According to r2SCAN+U, Ba3Fe2GaO9 (P-3m1) has a PDOS(E_F) of barium 5d orbitals per eV per atom of Ba of 0.014, a PDOS(E_F) of iron 3d orbitals per eV per atom of Fe of 0.14, a PDOS(E_F) of gallium 4s orbitals per eV per atom of Ga of 0.009, a PDOS(E_F) of gallium 4p orbitals per eV per atom of Ga of 0.021 and a PDOS(E_F) of oxygen 2p orbitals per eV per atom of O of 0.48.
At the DFT-r2SCAN level, Ag9GaAl2 (P4/mmm) shows a PDOS(E_F) of silver 4d orbitals per eV per atom of Ag of 0.050, a PDOS(E_F) of gallium 4s orbitals per eV per atom of Ga of 0.094, a PDOS(E_F) of gallium 4p orbitals per eV per atom of Ga of 0.57 and a PDOS(E_F) of aluminum 3p orbitals per eV per atom of Al of 0.53.
According to DFT-r2SCAN, Sr2Pd2Zn3 (C2/m) has a PDOS(E_F) of strontium 4d orbitals per eV per atom of Sr of 0.60, a PDOS(E_F) of palladium 4d orbitals per eV per atom of Pd of 0.13 and a PDOS(E_F) of zinc 3d orbitals per eV per atom of Zn of 0.007.
At the DFT-r2SCAN level, CsV2TeO8 (P-3) shows a PDOS(E_F) of vanadium 3d orbitals per eV per atom of V of 0.74, a PDOS(E_F) of tellurium 5s orbitals per eV per atom of Te of 0.87, a PDOS(E_F) of tellurium 5p orbitals per eV per atom of Te of 0.008 and a PDOS(E_F) of oxygen 2p orbitals per eV per atom of O of 0.17.
At the DFT-r2SCAN level, La5GeSi2 (I4/mcm) shows a PDOS(E_F) of lanthanum 5d orbitals per eV per atom of La of 0.80, a PDOS(E_F) of lanthanum 4f orbitals per eV per atom of La of 0.073, a PDOS(E_F) of germanium 4s orbitals per eV per atom of Ge of 0.021, a PDOS(E_F) of germanium 4p orbitals per eV per atom of Ge of 0.18 and a PDOS(E_F) of silicon 3p orbitals per eV per atom of Si of 0.12.
At the DFT-r2SCAN level, Hf4CoP (P4/mcc) shows a PDOS(E_F) of hafnium 5d orbitals per eV per atom of Hf of 0.94, a PDOS(E_F) of cobalt 3d orbitals per eV per atom of Co of 0.67 and a PDOS(E_F) of phosphorus 3p orbitals per eV per atom of P of 0.13.
At the DFT-r2SCAN level, PtZn3 (Pmmn) shows a PDOS(E_F) of platinum 5d orbitals per eV per atom of Pt of 0.21 and a PDOS(E_F) of zinc 3d orbitals per eV per atom of Zn of 0.007.
According to DFT-r2SCAN, La2RhPt (Amm2) has a PDOS(E_F) of lanthanum 5d orbitals per eV per atom of La of 0.62, a PDOS(E_F) of lanthanum 4f orbitals per eV per atom of La of 0.055, a PDOS(E_F) of rhodium 4d orbitals per eV per atom of Rh of 0.15 and a PDOS(E_F) of platinum 5d orbitals per eV per atom of Pt of 0.085.
At the DFT-r2SCAN level, ScAgZn14 (Amm2) shows a PDOS(E_F) of scandium 3d orbitals per eV per atom of Sc of 1.33, a PDOS(E_F) of silver 4d orbitals per eV per atom of Ag of 0.047 and a PDOS(E_F) of zinc 3d orbitals per eV per atom of Zn of 0.008.
According to DFT-r2SCAN, Y4ZnS2 (Cmcm) has a PDOS(E_F) of yttrium 4d orbitals per eV per atom of Y of 1.08, a PDOS(E_F) of zinc 3d orbitals per eV per atom of Zn of 0.020 and a PDOS(E_F) of sulfur 3p orbitals per eV per atom of S of 0.074.
At the DFT-r2SCAN level, BaNb2As2 (I4/mmm) shows a PDOS(E_F) of barium 5d orbitals per eV per atom of Ba of 0.11, a PDOS(E_F) of niobium 4d orbitals per eV per atom of Nb of 0.81, a PDOS(E_F) of arsenic 4s orbitals per eV per atom of As of 0.019 and a PDOS(E_F) of arsenic 4p orbitals per eV per atom of As of 0.18.
At the DFT-r2SCAN level, YbMn2Si2 (I4/mmm) shows a PDOS(E_F) of ytterbium 5d orbitals per eV per atom of Yb of 0.17, a PDOS(E_F) of ytterbium 4f orbitals per eV per atom of Yb of 0.73, a PDOS(E_F) of manganese 3d orbitals per eV per atom of Mn of 0.67 and a PDOS(E_F) of silicon 3p orbitals per eV per atom of Si of 0.17.
At the DFT-r2SCAN level, CuPdAsS2 (Cmc21) shows a PDOS(E_F) of copper 3d orbitals per eV per atom of Cu of 0.27, a PDOS(E_F) of palladium 4d orbitals per eV per atom of Pd of 0.27, a PDOS(E_F) of arsenic 4s orbitals per eV per atom of As of 0.075, a PDOS(E_F) of arsenic 4p orbitals per eV per atom of As of 0.12 and a PDOS(E_F) of sulfur 3p orbitals per eV per atom of S of 0.31.
At the DFT-r2SCAN level, Rh2Pt8Zn (C2/m) shows a PDOS(E_F) of rhodium 4d orbitals per eV per atom of Rh of 1.94, a PDOS(E_F) of platinum 5d orbitals per eV per atom of Pt of 1.14 and a PDOS(E_F) of zinc 3d orbitals per eV per atom of Zn of 0.013.
According to DFT-r2SCAN, CaRhGe2 (Immm) has a PDOS(E_F) of calcium 3d orbitals per eV per atom of Ca of 0.36, a PDOS(E_F) of rhodium 4d orbitals per eV per atom of Rh of 0.49, a PDOS(E_F) of germanium 4s orbitals per eV per atom of Ge of 0.041 and a PDOS(E_F) of germanium 4p orbitals per eV per atom of Ge of 0.48.
According to r2SCAN+rVV10, NiFeSe2 (P-4m2) has a PDOS(E_F) of nickel 3d orbitals per eV per atom of Ni of 1.30, a PDOS(E_F) of iron 3d orbitals per eV per atom of Fe of 0.46 and a PDOS(E_F) of selenium 4p orbitals per eV per atom of Se of 0.47.